## monoclinic YHf5N6 (C2/m), (010)-oriented surface, d_slab = 14.5 Å
r2SCAN results
remark: doubtful
density of electronic states g(E) within roughly 0.2 eV on either side of the Fermi level: 0.353 states/eV per atom

## trigonal Nb3W2Mo4 (P-3m1)
r2SCAN results
remark: doubtful
density of electronic states g(E) within roughly 0.2 eV on either side of the Fermi level: 0.508 states/eV per atom

## tetragonal TiNiGe2 (P4/nmm)
HSE06 results
density of electronic states g(E) within roughly 0.2 eV on either side of the Fermi level: 0.509 states/eV per atom

## tetragonal Zr4CoGa (P4/mcc), (110)-oriented surface, d_slab = 9.2 Å
PBEsol results
density of electronic states g(E) within roughly 0.2 eV on either side of the Fermi level: 1.149 states/eV per atom